Computed values

DD-PBE0 on HSE06 geometries gives Pd on C's site in C [Fd-3m] (charge -2, spin 1, about C3v symmetry, nucleus: C with 4 C at 1.52 to 1.55 Å, 4.0 Å from the atom with the most spin, mean of 3 alike) an isotropic HFCC for ¹³C of 10.7 MHz, a dipolar part of the ¹³C hyperfine interaction, (A∥ − A$_{iso}$)/2 of 0.96 MHz and a N↑ − N↓ in the atom's Voronoi cell of 0.016 electrons.
r2SCAN on HSE06 geometries predicts that the point defect $\mathrm{Ag_{Si}}$ in 3C-SiC (3C polytype, charge -2, spin 1/2, about C3v symmetry, nucleus: C with 3 Si at 1.83 to 1.84 Å and 1 Ag at 2.16 Å, with the most spin) (remark: in a test radical the isotropic part was over 25% off the all-electron value) has an isotropic HFCC for ¹³C of 69.9 MHz and a dipolar part of the ¹³C hyperfine interaction, (A∥ − A$_{iso}$)/2 of 39.0 MHz.